Relaxed structures from a DFT study of the reaction O-H* + SiH2(NEt2)2 → O-SiH2(NEt2)* + HNEt2 (first ligand exchange) on hydroxylated monoclinic HfO2(001), with 7.6 bridging OH per nm²

They can include metastable forms, forms that only their symmetry keeps from distorting, and reference structures, such as a clean host or a free molecule. Many lattices were held, and may come from another functional. Learned potentials proposed many of the starting structures, and made any amorphous part.

A slab (8 C, 38 H, 32 Hf, 2 N, 72 O and 1 Si atoms), relaxed in r2SCAN+rVV10 with the first 36 atoms held:
153
Lattice="10.179 0 0 0 10.3684 0 0 0 30" pbc="T T F"
H 3.292 1.962 6
H 8.381 1.962 6.001
H 3.289 7.146 6
H 8.379 7.145 6
O 3.831 1.323 6.473
O 8.92 1.323 6.473
O 3.829 6.508 6.472
O 8.919 6.507 6.472
H 0.565 0.193 6.641
H 5.654 0.192 6.641
H 0.564 5.377 6.64
H 5.653 5.374 6.643
O 4.339 3.886 6.775
O 9.429 3.885 6.775
O 4.34 9.069 6.774
O 9.429 9.069 6.774
O 1.188 0.791 7.1
O 6.277 0.791 7.099
O 1.187 5.975 7.099
O 6.276 5.973 7.1
Hf 2.993 4.966 7.691
Hf 8.083 4.966 7.691
Hf 2.994 10.15 7.691
Hf 8.083 10.15 7.691
Hf 5.069 2.405 7.925
Hf 10.159 2.406 7.925
Hf 5.069 7.59 7.924
Hf 10.158 7.59 7.924
O 1.733 3.438 8.218
O 6.823 3.437 8.218
O 1.733 8.621 8.218
O 6.823 8.621 8.218
O 3.591 1.225 9.029
O 8.681 1.225 9.029
O 3.591 6.409 9.028
O 8.681 6.409 9.028
O 4.032 3.89 9.306
O 9.127 3.889 9.305
O 4.033 9.07 9.3
O 9.124 9.072 9.303
O 0.81 1.648 9.831
O 5.898 1.655 9.835
O 0.814 6.829 9.832
O 5.893 6.839 9.841
Hf 2.461 2.776 10.196
Hf 7.555 2.775 10.194
Hf 2.467 7.954 10.195
Hf 7.555 7.954 10.193
Hf 4.7 0.212 10.645
Hf 9.781 0.217 10.648
Hf 4.694 5.399 10.657
Hf 9.794 5.398 10.656
O 1.304 4.268 10.948
O 6.396 4.28 10.92
O 1.294 9.442 10.931
O 6.398 9.457 10.92
O 3.125 1.325 11.587
O 8.214 1.326 11.593
O 3.117 6.511 11.621
O 8.219 6.509 11.597
O 3.62 9.011 11.846
O 3.619 3.838 11.859
O 8.715 3.836 11.857
O 8.709 9.017 11.859
O 0.356 0.899 12.517
O 5.431 0.871 12.529
O 0.36 6.083 12.54
O 5.427 6.057 12.547
Hf 7.143 4.942 12.801
Hf 2.067 4.952 12.83
Hf 2.06 10.144 12.78
Hf 7.138 10.126 12.8
Hf 4.288 2.402 13.254
Hf 9.376 2.398 13.26
Hf 4.272 7.576 13.278
Hf 9.352 7.573 13.261
O 0.886 3.485 13.6
O 5.987 3.45 13.554
O 0.841 8.703 13.617
O 5.954 8.655 13.577
O 2.707 1.288 14.147
O 7.799 1.27 14.153
O 2.68 6.468 14.249
O 7.779 6.459 14.162
O 8.265 3.943 14.409
O 3.222 3.959 14.423
O 3.158 9.15 14.371
O 8.25 9.124 14.417
O 4.983 1.773 15.241
O 10.073 1.757 15.245
O 10.06 6.947 15.255
O 4.966 6.98 15.268
Hf 1.69 2.738 15.504
Hf 6.768 2.739 15.495
Hf 1.632 8 15.477
Hf 6.752 7.953 15.524
Hf 3.737 0.209 15.75
Hf 8.826 0.209 15.771
Hf 3.788 5.388 15.838
Hf 8.799 5.396 15.774
O 5.636 4.43 16.164
O 5.609 9.637 16.23
O 0.426 4.372 16.276
O 0.469 9.602 16.317
H 1.047 5.057 16.605
H 1.124 10.278 16.647
O 2.311 1.202 16.674
O 7.468 1.277 16.703
H 6.205 5.03 16.694
O 7.458 6.483 16.713
H 6.221 10.281 16.657
O 2.189 6.419 16.802
O 2.968 8.94 16.818
O 2.919 3.777 16.866
O 7.98 3.832 16.969
O 8.012 9.021 16.978
H 8.523 3.187 17.432
H 8.56 8.359 17.409
H 2.675 3.95 17.817
H 4.084 5.858 17.834
H 3.104 8.645 17.774
H 5.293 7.592 18.208
H 0.51 3.074 18.473
Si 2.624 6.372 18.485
H 4.865 10.064 18.704
H 1.245 6.848 18.891
H 4.549 4.307 19.148
N 3.462 7.772 19.182
C 4.923 7.944 19.175
H 6.446 9.466 19.205
N 2.532 4.815 19.329
C 5.372 9.383 19.393
H 1.287 9.474 19.395
C 0.789 3.031 19.53
H 1.541 2.246 19.642
H 2.751 0.021 19.761
H 0.529 5.149 19.807
H 3.568 3.092 19.945
C 3.738 4.175 19.872
H 5.401 7.302 19.933
C 1.294 4.392 20
H 10.085 2.733 20.104
C 2.074 9.62 20.141
C 2.806 8.309 20.394
H 5.173 9.729 20.41
H 2.091 7.573 20.78
H 1.442 4.375 21.089
H 1.609 9.99 21.06
C 4.176 4.718 21.228
H 4.386 5.789 21.164
H 3.563 8.434 21.177
H 5.086 4.213 21.565
H 3.411 4.571 21.994

A slab (8 C, 38 H, 32 Hf, 2 N, 72 O and 1 Si atoms), relaxed in r2SCAN+rVV10 with the first 36 atoms held:
153
Lattice="10.179 0 0 0 10.3684 0 0 0 30" pbc="T T F"
H 3.292 1.962 6
H 8.381 1.962 6.001
H 3.289 7.146 6
H 8.379 7.145 6
O 3.831 1.323 6.473
O 8.92 1.324 6.473
O 3.829 6.508 6.472
O 8.919 6.507 6.472
H 0.565 0.193 6.641
H 5.654 0.192 6.641
H 0.564 5.377 6.64
H 5.653 5.374 6.643
O 4.339 3.886 6.775
O 9.429 3.885 6.775
O 4.34 9.07 6.774
O 9.429 9.07 6.774
O 1.188 0.791 7.1
O 6.277 0.791 7.099
O 1.187 5.975 7.099
O 6.276 5.973 7.1
Hf 2.993 4.966 7.691
Hf 8.083 4.966 7.691
Hf 2.994 10.15 7.691
Hf 8.083 10.15 7.691
Hf 5.069 2.406 7.925
Hf 10.158 2.406 7.924
Hf 5.069 7.59 7.924
Hf 10.158 7.59 7.924
O 1.733 3.438 8.218
O 6.823 3.437 8.218
O 1.733 8.621 8.218
O 6.823 8.621 8.218
O 3.591 1.225 9.029
O 8.681 1.225 9.029
O 3.592 6.409 9.028
O 8.681 6.409 9.028
O 4.032 3.888 9.309
O 9.125 3.888 9.306
O 4.034 9.072 9.303
O 9.123 9.072 9.305
O 0.811 1.648 9.832
O 5.899 1.651 9.834
O 0.812 6.83 9.832
O 5.898 6.835 9.835
Hf 2.461 2.773 10.198
Hf 7.555 2.772 10.195
Hf 2.465 7.956 10.195
Hf 7.554 7.956 10.195
Hf 4.696 0.217 10.651
Hf 9.784 0.217 10.651
Hf 4.697 5.4 10.651
Hf 9.79 5.4 10.654
O 1.301 4.262 10.947
O 6.394 4.27 10.928
O 1.297 9.447 10.935
O 6.391 9.452 10.93
O 3.126 1.329 11.597
O 8.216 1.327 11.594
O 3.126 6.51 11.596
O 8.219 6.51 11.595
O 3.62 3.839 11.873
O 8.715 3.834 11.862
O 3.619 9.019 11.853
O 8.707 9.021 11.861
O 0.356 0.899 12.527
O 5.436 0.887 12.534
O 0.357 6.079 12.536
O 5.442 6.071 12.53
Hf 7.143 4.944 12.803
Hf 2.06 4.95 12.822
Hf 2.055 10.135 12.802
Hf 7.142 10.132 12.804
Hf 4.277 2.398 13.268
Hf 9.38 2.402 13.264
Hf 4.281 7.58 13.257
Hf 9.364 7.58 13.263
O 0.874 3.496 13.62
O 5.968 3.472 13.582
O 0.85 8.693 13.61
O 5.958 8.671 13.594
O 2.699 1.282 14.169
O 7.808 1.276 14.16
O 2.71 6.473 14.169
O 7.782 6.46 14.162
O 8.264 3.945 14.414
O 3.166 9.137 14.395
O 8.255 9.129 14.422
O 3.181 3.959 14.451
O 4.99 1.762 15.254
O 10.087 1.763 15.274
O 4.983 6.957 15.253
O 10.053 6.96 15.251
Hf 6.766 2.75 15.502
Hf 1.679 2.77 15.543
Hf 1.665 7.948 15.511
Hf 6.757 7.946 15.518
Hf 3.745 0.199 15.763
Hf 8.833 0.209 15.775
Hf 3.73 5.429 15.821
Hf 8.826 5.397 15.771
O 5.584 4.379 16.24
O 0.472 4.407 16.308
O 0.472 9.589 16.333
O 5.606 9.626 16.258
O 2.406 1.289 16.72
O 7.469 1.276 16.706
H 6.183 4.996 16.708
H 1.101 5.093 16.66
O 2.233 6.415 16.675
O 7.471 6.472 16.713
H 1.115 10.225 16.719
H 6.229 10.277 16.658
O 2.964 8.969 16.889
O 2.929 3.847 17.016
O 8.008 3.832 16.97
O 8.012 9.019 16.985
H 3.506 3.174 17.39
H 8.574 3.172 17.383
H 8.593 8.357 17.37
H 3.263 8.539 17.728
H 4.563 6.135 17.778
H 5.869 8.074 18.657
H 6.561 5.513 18.782
H 5.118 9.626 18.914
Si 3.927 6.235 19.132
H 2.374 10.233 19.075
H 6.272 3.832 19.165
H 2.534 5.794 19.319
N 3.912 7.957 19.371
C 5.224 8.626 19.352
C 6.28 4.842 19.599
H 3.586 2.816 20.038
N 4.941 5.219 20.058
C 2.684 10.013 20.101
H 8.327 4.682 20.225
H 1.991 7.979 20.162
H 3.576 0.238 20.317
C 2.928 8.526 20.31
H 6.918 9.137 20.576
H 5.204 2.496 20.689
C 7.356 4.913 20.672
C 5.912 8.729 20.707
H 1.895 10.354 20.778
C 4.243 2.974 20.9
H 7.412 5.911 21.116
C 4.401 4.463 21.183
H 5.99 7.747 21.18
H 3.421 4.885 21.433
H 3.233 8.352 21.354
H 5.37 9.392 21.388
H 7.185 4.191 21.476
H 3.802 2.466 21.762
H 5.028 4.609 22.074

A slab (4 C, 27 H, 32 Hf, 1 N, 72 O and 1 Si atoms), relaxed in r2SCAN+rVV10 with the first 36 atoms held:
137
Lattice="10.179 0 0 0 10.3684 0 0 0 30" pbc="T T F"
H 3.292 1.962 6
H 8.381 1.962 6.001
H 3.289 7.146 6
H 8.379 7.145 6
O 3.831 1.323 6.473
O 8.92 1.323 6.473
O 3.829 6.508 6.472
O 8.919 6.507 6.472
H 0.565 0.193 6.641
H 5.654 0.192 6.641
H 0.564 5.377 6.64
H 5.653 5.374 6.643
O 4.339 3.886 6.775
O 9.429 3.885 6.775
O 4.34 9.069 6.774
O 9.429 9.069 6.774
O 1.188 0.791 7.1
O 6.277 0.791 7.099
O 1.187 5.975 7.099
O 6.276 5.973 7.1
Hf 2.993 4.966 7.691
Hf 8.083 4.966 7.691
Hf 2.994 10.15 7.691
Hf 8.083 10.15 7.691
Hf 5.069 2.405 7.925
Hf 10.159 2.406 7.925
Hf 5.069 7.59 7.924
Hf 10.158 7.59 7.924
O 1.733 3.438 8.218
O 6.823 3.437 8.218
O 1.733 8.621 8.218
O 6.823 8.621 8.218
O 3.591 1.225 9.029
O 8.681 1.225 9.029
O 3.591 6.409 9.028
O 8.681 6.409 9.028
O 4.034 3.888 9.306
O 9.122 3.887 9.307
O 4.035 9.072 9.304
O 9.123 9.073 9.306
O 5.901 1.647 9.831
O 0.809 1.651 9.835
O 0.81 6.833 9.833
O 5.901 6.831 9.832
Hf 2.465 2.77 10.196
Hf 7.553 2.772 10.197
Hf 2.464 7.957 10.195
Hf 7.553 7.957 10.196
Hf 4.698 0.216 10.653
Hf 9.786 0.217 10.652
Hf 4.697 5.4 10.651
Hf 9.787 5.4 10.65
O 1.3 4.262 10.934
O 6.388 4.262 10.939
O 6.389 9.448 10.938
O 1.304 9.458 10.927
O 3.128 1.326 11.597
O 8.216 1.328 11.596
O 3.128 6.511 11.592
O 8.216 6.511 11.595
O 3.621 3.835 11.865
O 8.709 3.837 11.866
O 3.622 9.021 11.858
O 8.709 9.021 11.862
O 0.349 0.891 12.539
O 5.447 0.897 12.531
O 0.351 6.069 12.526
O 5.446 6.08 12.528
Hf 2.054 4.945 12.805
Hf 7.143 4.949 12.81
Hf 2.053 10.129 12.805
Hf 7.149 10.134 12.809
Hf 4.279 2.395 13.267
Hf 9.371 2.404 13.267
Hf 4.284 7.585 13.259
Hf 9.371 7.577 13.258
O 0.864 3.499 13.613
O 5.95 3.499 13.613
O 0.879 8.652 13.571
O 5.958 8.683 13.607
O 2.7 1.278 14.167
O 7.801 1.282 14.168
O 2.712 6.457 14.155
O 7.791 6.469 14.165
O 3.168 3.943 14.423
O 8.258 3.957 14.427
O 3.175 9.129 14.41
O 8.27 9.138 14.425
O 10.08 6.937 15.241
O 4.987 1.759 15.26
O 10.067 1.789 15.274
O 4.986 6.955 15.254
Hf 1.671 2.768 15.533
Hf 6.758 2.766 15.527
Hf 1.679 7.928 15.499
Hf 6.761 7.946 15.52
Hf 3.732 0.212 15.775
Hf 8.838 0.226 15.78
Hf 3.745 5.396 15.774
Hf 8.821 5.408 15.789
O 0.525 9.601 16.187
O 0.473 4.406 16.322
O 5.564 4.404 16.313
O 5.562 9.59 16.316
O 2.389 1.297 16.717
O 7.444 1.276 16.704
H 6.192 5.042 16.728
O 7.416 6.449 16.698
O 2.392 6.471 16.702
H 1.099 10.198 16.711
H 6.198 10.25 16.679
H 1.093 5.025 16.765
O 8.038 8.994 16.941
O 2.913 3.849 16.98
O 7.997 3.842 16.973
O 2.919 9.015 16.962
H 3.452 3.192 17.43
H 3.467 8.359 17.403
H 8.541 3.213 17.456
H 9.873 2.117 18.277
H 9.63 7.463 18.296
Si 8.659 8.584 18.402
H 1.179 8.911 18.859
H 1.365 0.268 19.025
N 9.556 9.941 18.981
H 7.862 0.769 19.117
C 9.582 2.029 19.333
H 7.523 8.225 19.288
C 0.779 9.781 19.385
C 8.855 0.713 19.574
H 8.945 2.876 19.603
H 0.325 2.109 19.913
H 8.706 0.576 20.656
C 0.986 9.603 20.884
H 2.046 9.445 21.1
H 0.429 8.738 21.257
H 0.663 0.112 21.452

A slab (4 C, 27 H, 32 Hf, 1 N, 72 O and 1 Si atoms), relaxed in r2SCAN+rVV10 with the first 36 atoms held:
137
Lattice="10.179 0 0 0 10.3684 0 0 0 30" pbc="T T F"
H 3.292 1.962 6
H 8.381 1.962 6.001
H 3.289 7.146 6
H 8.379 7.145 6
O 3.831 1.323 6.473
O 8.92 1.323 6.473
O 3.829 6.508 6.472
O 8.919 6.507 6.472
H 0.565 0.193 6.641
H 5.654 0.192 6.641
H 0.564 5.377 6.64
H 5.653 5.374 6.643
O 4.339 3.886 6.775
O 9.429 3.885 6.775
O 4.34 9.069 6.774
O 9.429 9.069 6.774
O 1.188 0.791 7.1
O 6.277 0.791 7.099
O 1.187 5.975 7.099
O 6.276 5.973 7.1
Hf 2.993 4.966 7.691
Hf 8.083 4.966 7.691
Hf 2.994 10.15 7.691
Hf 8.083 10.15 7.691
Hf 5.069 2.405 7.925
Hf 10.159 2.406 7.925
Hf 5.069 7.59 7.924
Hf 10.158 7.59 7.924
O 1.733 3.438 8.218
O 6.823 3.437 8.218
O 1.733 8.621 8.218
O 6.823 8.621 8.218
O 3.591 1.225 9.029
O 8.681 1.225 9.029
O 3.591 6.409 9.028
O 8.681 6.409 9.028
O 4.034 3.888 9.307
O 9.122 3.887 9.307
O 4.034 9.072 9.305
O 9.123 9.073 9.307
O 0.81 1.649 9.833
O 5.9 1.647 9.831
O 0.811 6.831 9.831
O 5.901 6.83 9.831
Hf 2.465 2.771 10.196
Hf 7.552 2.772 10.197
Hf 2.463 7.957 10.195
Hf 7.553 7.957 10.196
Hf 4.696 0.217 10.652
Hf 9.786 0.217 10.652
Hf 4.697 5.401 10.652
Hf 9.787 5.4 10.65
O 1.299 4.26 10.936
O 6.388 4.262 10.941
O 6.387 9.447 10.937
O 1.301 9.454 10.932
O 3.127 1.327 11.597
O 8.216 1.328 11.595
O 3.128 6.511 11.592
O 8.216 6.51 11.594
O 3.621 3.836 11.866
O 8.709 3.838 11.868
O 3.62 9.022 11.861
O 8.708 9.022 11.862
O 0.351 0.896 12.535
O 5.446 0.899 12.529
O 0.355 6.075 12.523
O 5.445 6.082 12.529
Hf 2.053 4.945 12.807
Hf 7.143 4.95 12.812
Hf 2.052 10.131 12.808
Hf 7.146 10.135 12.806
Hf 4.28 2.396 13.268
Hf 9.371 2.404 13.267
Hf 4.28 7.584 13.26
Hf 9.371 7.576 13.258
O 0.862 3.501 13.615
O 5.952 3.498 13.615
O 0.869 8.666 13.585
O 5.952 8.687 13.609
O 2.701 1.278 14.168
O 7.8 1.283 14.163
O 2.707 6.458 14.156
O 7.792 6.471 14.163
O 3.168 3.942 14.426
O 8.26 3.959 14.431
O 3.171 9.128 14.417
O 8.262 9.136 14.423
O 10.079 6.936 15.237
O 4.99 1.757 15.26
O 10.068 1.779 15.27
O 4.981 6.955 15.25
Hf 1.669 2.767 15.535
Hf 6.76 2.764 15.529
Hf 1.674 7.935 15.507
Hf 6.754 7.95 15.518
Hf 3.733 0.213 15.78
Hf 8.834 0.215 15.772
Hf 3.742 5.397 15.775
Hf 8.819 5.41 15.794
O 0.514 9.601 16.223
O 0.469 4.402 16.324
O 5.563 4.402 16.311
O 5.566 9.589 16.324
O 2.394 1.301 16.719
O 7.445 1.263 16.698
H 6.189 5.049 16.716
O 7.389 6.438 16.683
O 2.39 6.476 16.703
H 1.098 10.185 16.75
H 6.203 10.25 16.687
H 1.088 5.015 16.776
O 8.003 3.835 16.978
O 2.909 3.852 16.981
O 2.91 9.025 16.973
O 8.064 8.981 16.954
H 3.443 3.196 17.437
H 8.566 3.201 17.433
H 3.451 8.373 17.428
H 9.82 1.71 18.128
H 9.563 7.207 18.106
Si 8.654 8.354 18.36
H 1.486 7.615 18.854
H 7.867 0.42 19.128
C 9.591 1.693 19.203
H 7.476 7.93 19.157
N 9.561 9.565 19.171
H 1.431 10.091 19.176
H 8.978 2.566 19.446
C 8.862 0.41 19.587
H 0.366 1.797 19.724
C 0.727 9.462 19.741
C 1.298 8.059 19.833
H 0.634 7.391 20.391
H 2.254 8.102 20.361
H 8.715 0.404 20.68
H 0.683 9.884 20.758

A slab (4 C, 27 H, 32 Hf, 1 N, 72 O and 1 Si atoms), relaxed in r2SCAN+rVV10 with the first 36 atoms held:
137
Lattice="10.179 0 0 0 10.3684 0 0 0 30" pbc="T T F"
H 3.292 1.962 6
H 8.381 1.962 6.001
H 3.289 7.146 6
H 8.379 7.145 6
O 3.831 1.323 6.473
O 8.92 1.323 6.473
O 3.829 6.508 6.472
O 8.919 6.507 6.472
H 0.565 0.193 6.641
H 5.654 0.192 6.641
H 0.564 5.377 6.64
H 5.653 5.374 6.643
O 4.339 3.886 6.775
O 9.429 3.885 6.775
O 4.34 9.069 6.774
O 9.429 9.069 6.774
O 1.188 0.791 7.1
O 6.277 0.791 7.099
O 1.187 5.975 7.099
O 6.276 5.973 7.1
Hf 2.993 4.966 7.691
Hf 8.083 4.966 7.691
Hf 2.994 10.15 7.691
Hf 8.083 10.15 7.691
Hf 5.069 2.405 7.925
Hf 10.159 2.406 7.925
Hf 5.069 7.59 7.924
Hf 10.158 7.59 7.924
O 1.733 3.438 8.218
O 6.823 3.437 8.218
O 1.733 8.621 8.218
O 6.823 8.621 8.218
O 3.591 1.225 9.029
O 8.681 1.225 9.029
O 3.591 6.409 9.028
O 8.681 6.409 9.028
O 4.034 3.888 9.307
O 9.122 3.887 9.307
O 4.033 9.072 9.306
O 9.123 9.072 9.307
O 0.812 1.646 9.831
O 5.901 1.646 9.831
O 0.812 6.829 9.829
O 5.901 6.831 9.831
Hf 2.464 2.771 10.196
Hf 7.553 2.772 10.197
Hf 2.463 7.956 10.195
Hf 7.552 7.957 10.196
Hf 9.786 5.401 10.65
Hf 4.697 0.216 10.652
Hf 9.786 0.218 10.652
Hf 4.697 5.401 10.651
O 1.298 4.259 10.938
O 6.388 4.263 10.94
O 1.298 9.448 10.936
O 6.387 9.447 10.939
O 3.128 1.327 11.595
O 8.216 1.327 11.596
O 3.127 6.51 11.594
O 8.217 6.51 11.593
O 3.62 3.836 11.865
O 8.709 3.837 11.868
O 3.619 9.022 11.864
O 8.708 9.023 11.866
O 0.355 0.9 12.531
O 5.447 0.899 12.528
O 0.357 6.082 12.521
O 5.446 6.084 12.527
Hf 2.053 4.946 12.806
Hf 7.144 4.951 12.809
Hf 2.052 10.131 12.808
Hf 7.146 10.134 12.81
Hf 4.281 2.397 13.265
Hf 9.369 2.399 13.268
Hf 4.277 7.582 13.262
Hf 9.373 7.579 13.261
O 0.857 3.504 13.616
O 5.952 3.501 13.613
O 0.863 8.679 13.601
O 5.949 8.687 13.61
O 2.705 1.278 14.162
O 7.798 1.281 14.168
O 2.703 6.46 14.159
O 7.796 6.471 14.16
O 3.167 3.943 14.423
O 8.259 3.957 14.431
O 3.167 9.126 14.423
O 8.262 9.135 14.43
O 10.081 6.935 15.238
O 4.983 6.95 15.248
O 4.994 1.756 15.258
O 10.072 1.768 15.268
Hf 1.668 2.768 15.527
Hf 6.759 2.77 15.528
Hf 1.669 7.939 15.522
Hf 6.755 7.945 15.514
Hf 3.735 0.214 15.776
Hf 8.83 0.215 15.787
Hf 3.74 5.399 15.775
Hf 8.825 5.406 15.789
O 0.473 4.399 16.324
O 5.563 4.403 16.313
O 0.493 9.592 16.271
O 5.557 9.58 16.325
O 2.393 1.302 16.705
O 7.461 1.286 16.705
H 6.189 5.045 16.722
O 7.403 6.436 16.68
O 2.397 6.483 16.708
H 6.19 10.22 16.718
H 1.088 5.004 16.789
H 1.093 10.191 16.762
O 8.007 3.841 16.982
O 2.908 3.851 16.978
O 2.905 9.036 16.983
O 8.024 8.982 16.959
H 3.443 3.199 17.44
H 8.559 3.192 17.428
H 3.449 8.381 17.431
H 9.669 7.345 18.083
Si 8.608 8.352 18.366
H 7.093 0.756 18.892
H 1.388 0.86 18.88
H 1.063 8.723 18.984
H 7.49 7.726 19.106
N 9.372 9.601 19.284
C 0.584 9.388 19.709
C 1.406 0.296 19.816
H 6.583 9.712 19.843
C 7.16 0.271 19.869
H 2.449 0.037 20.021
C 8.612 0.033 20.253
H 9.103 1.008 20.359
H 1.065 0.944 20.626
H 6.693 0.925 20.61
H 0.604 8.866 20.682
H 8.662 9.923 21.248

A slab (4 C, 27 H, 32 Hf, 1 N, 72 O and 1 Si atoms), relaxed in r2SCAN+rVV10 with the first 36 atoms held:
137
Lattice="10.179 0 0 0 10.3684 0 0 0 30" pbc="T T F"
H 3.292 1.962 6
H 8.381 1.962 6.001
H 3.289 7.146 6
H 8.379 7.145 6
O 3.831 1.323 6.473
O 8.92 1.324 6.473
O 3.829 6.508 6.472
O 8.919 6.507 6.472
H 0.565 0.193 6.641
H 5.654 0.192 6.641
H 0.564 5.377 6.64
H 5.653 5.374 6.643
O 4.339 3.886 6.775
O 9.429 3.885 6.775
O 4.34 9.07 6.774
O 9.429 9.07 6.774
O 1.188 0.791 7.1
O 6.277 0.791 7.099
O 1.187 5.975 7.099
O 6.276 5.973 7.1
Hf 2.993 4.966 7.691
Hf 8.083 4.966 7.691
Hf 2.994 10.15 7.691
Hf 8.083 10.15 7.691
Hf 5.069 2.406 7.925
Hf 10.158 2.406 7.924
Hf 5.069 7.59 7.924
Hf 10.158 7.59 7.924
O 1.733 3.438 8.218
O 6.823 3.437 8.218
O 1.733 8.621 8.218
O 6.823 8.621 8.218
O 3.591 1.225 9.029
O 8.681 1.225 9.029
O 3.592 6.409 9.028
O 8.681 6.409 9.028
O 4.034 3.888 9.306
O 9.122 3.887 9.306
O 4.036 9.072 9.304
O 9.123 9.073 9.308
O 5.901 1.648 9.832
O 0.808 1.652 9.835
O 0.81 6.834 9.833
O 5.901 6.832 9.832
Hf 2.465 2.77 10.195
Hf 7.553 2.772 10.197
Hf 2.464 7.958 10.194
Hf 7.552 7.958 10.197
Hf 4.697 5.4 10.65
Hf 4.7 0.215 10.653
Hf 9.785 0.218 10.653
Hf 9.786 5.4 10.65
O 1.299 4.261 10.935
O 6.389 4.263 10.937
O 1.305 9.46 10.924
O 6.393 9.45 10.939
O 3.129 1.326 11.597
O 8.215 1.328 11.598
O 3.127 6.511 11.591
O 8.215 6.511 11.595
O 3.619 3.835 11.863
O 8.709 3.835 11.865
O 3.624 9.021 11.856
O 8.71 9.022 11.866
O 0.349 0.891 12.541
O 5.447 0.895 12.534
O 0.348 6.067 12.528
O 5.445 6.08 12.526
Hf 2.052 4.945 12.803
Hf 7.143 4.949 12.807
Hf 2.053 10.128 12.803
Hf 7.153 10.137 12.816
Hf 4.275 2.393 13.264
Hf 9.37 2.403 13.269
Hf 4.287 7.585 13.256
Hf 9.369 7.58 13.26
O 0.861 3.5 13.615
O 5.946 3.5 13.608
O 0.886 8.642 13.562
O 5.965 8.678 13.604
O 2.693 1.277 14.165
O 7.803 1.286 14.174
O 2.715 6.456 14.152
O 7.789 6.471 14.166
O 3.166 3.942 14.422
O 8.254 3.959 14.422
O 3.177 9.129 14.407
O 8.276 9.145 14.438
O 10.081 6.935 15.243
O 4.977 1.763 15.256
O 10.062 1.797 15.284
O 4.987 6.954 15.253
Hf 1.669 2.769 15.533
Hf 6.75 2.768 15.519
Hf 1.681 7.923 15.492
Hf 6.762 7.944 15.519
Hf 3.727 0.211 15.771
Hf 8.838 0.238 15.806
Hf 3.745 5.395 15.77
Hf 8.82 5.405 15.786
O 0.528 9.597 16.165
O 0.472 4.408 16.329
O 5.562 4.406 16.313
O 5.555 9.591 16.307
O 2.384 1.295 16.714
O 7.409 1.275 16.7
H 6.192 5.042 16.726
O 7.423 6.447 16.7
O 2.392 6.468 16.7
H 1.1 10.209 16.675
H 6.19 10.262 16.655
H 1.095 5.031 16.762
O 8.014 8.992 16.942
O 2.914 3.847 16.98
O 7.992 3.837 16.964
O 2.915 9.011 16.96
H 3.464 3.188 17.415
H 3.469 8.353 17.39
H 8.529 3.207 17.453
H 9.658 7.644 18.409
Si 8.654 8.738 18.419
H 9.882 2.443 18.493
H 1.186 9.294 18.692
N 9.497 10.218 18.806
H 7.774 1 18.987
H 1.26 0.623 19.067
C 0.705 10.073 19.287
H 7.567 8.449 19.388
C 8.733 0.9 19.501
C 9.455 2.241 19.484
H 8.769 3.051 19.746
H 0.111 2.273 20.187
H 8.519 0.618 20.543
C 0.824 9.722 20.764
H 0.296 8.789 20.99
H 1.876 9.584 21.032
H 0.419 0.135 21.412
